## (0 0 1) triclinic ZnVO3 surface in P-1, No. 2, 5.0 Å film
HSE06 results
γ_surf: 0.47 J/m²

## tetragonal Ti4TaC4 in I4/m, No. 87
r2SCAN results
density of electronic states g(E) within roughly 0.4 eV on either side of the Fermi level: 0.352 states/eV per atom

## monoclinic Sn2Te5 in C2/m, No. 12
PET-MAD-S 1.6 (machine-learned potential) results
volume per atom: 36.5 Å^3/atom

## CaLa4N4 in I4/m, (001) surface, 7.9 Å film
AM05 results
density of electronic states g(E) within roughly 0.2 eV on either side of the Fermi level: 0.660 states/eV per atom

## monoclinic TaSn3S6Se2 in Pm, No. 6
HSE06+D3(BJ) results
remark: doubtful: it includes the strain energy of another functional's geometry
heat of formation: -0.67 eV per atom

## rhombohedral Na3LuCl6 in R-3, No. 148
BLYP+D3 results
hole eff. mass (directional harmonic avg.): 1.136 m_0

## CdSnSb2 in I-42d, (110) surface, 9.2 Å film
LDA results
valence band maximum below the vacuum level: 4.69 eV

## K2Cu2GeS4 in P2/c, Al substituting for Ge, 1 in 4
WC results
remark: doubtful: it includes the strain energy of another functional's geometry
substitutional energy: -1.57 eV

## (1 1 0) cubic VMnRuZn surface in F-43m, No. 216, 6.2 Å film
r2SCAN results
remark: doubtful
work function: 4.58 eV

## monoclinic CrPd3Au2 in P2/m, No. 10, Ag_{Pd} (next to 6 Au, 2 Cr and 4 Pd), 1 in 12
vdW-DF2 results
remark: doubtful: it includes the strain energy of another functional's geometry
substitutional energy: 0.11 eV

## (1 0 1) tetragonal ordered RhIn0.2Al0.8 surface in P4/mmm, No. 123, 8.7 Å film
r2SCAN results
γ_surf: 2.45 J/m²

## CaGa2As2O7 in R32, neutral As vacancy, 36-atom cell
r2SCAN results
calculated widest band gap in the vicinity of the Fermi level: 3.334 eV
calculated E_gap (HOMO-LUMO): 0.375 eV

## ZnCdSn2Sb4 in I-4
PET-MAD-S 1.6 (machine-learned potential) results
volume per atom: 33.1 Å^3/atom

## (1 1 0) tetragonal Sc5Pd4Au surface in P4/mmm, No. 123, 9.2 Å film
HSE12 results
calculated electronic band gap: 0.00 eV

## Sr2TlSbO6 in R-3, Ge substituting for Tl, 1 in 4
HSE06 results
calculated widest band gap in the vicinity of the Fermi level: 2.092 eV
calculated E_gap (HOMO-LUMO): 0.000 eV

## (10-10) hexagonal BaZn surface in P63/mmc, No. 194, 12.0 Å film
r2SCAN results
density of electronic states g(E) within roughly 0.2 eV on either side of the Fermi level: 0.858 states/eV per atom